## tetragonal CuPt2Ni5 (I4/mmm, tetragonal)
DFT-r2SCAN results
local magnetic moment on Pt: 0.30 μ_B
local magnetic moment on Cu: 0.05 μ_B

## cubic AmLiFr2Br6 (Fm-3m, cubic)
r2SCAN+rVV10 results
local magnetic moment on Am: 5.83 μ_B

## orthorhombic IrNiCa (Imma, orthorhombic)
DFT-r2SCAN results
local magnetic moment on Ni: 0.15 μ_B
local magnetic moment on Ir: 0.09 μ_B

## monoclinic NiI3 (C2/m, monoclinic)
r2SCAN+U+rVV10 results
local magnetic moment on Ni: 1.46 μ_B